At the PBEsol+U level, NaZnCdGaO4 (space group I-4) shows a static dielectric constant of 8.5.

At the GGA-PBEsol level, ZrMoGe2Si2 (space group C2/m) shows a bulk modulus K of 149 GPa.

According to PET-MAD-S 1.6 (machine-learned potential), InScAl6N8 (space group P3m1) has a Hill shear modulus of 84.03 GPa, a polycrystalline Young's modulus (Hill) of 217.5 GPa, an elastic stiffness c11 of 319.8 GPa, an elastic stiffness c12 of 111.7 GPa, an elastic stiffness c13 of 101.1 GPa and an elastic stiffness c33 of 318.6 GPa.

In experiments on HfO2 (monoclinic, P21/c), the thermal conductivity is 1.67 W/(m K) (311 K). At the r²SCAN level, HfO2 (space group Pca21) shows a frequency of the lowest Γ-point optical mode (negative values denote imaginary frequencies) of 122.0 cm^-1, an isotropic average of the lattice thermal conductivity tensor at room temperature of 11.53 W/m·K and an isotopically pure lattice thermal conductivity κ_pure at room temperature, averaged over x, y and z of 11.57 W/m·K.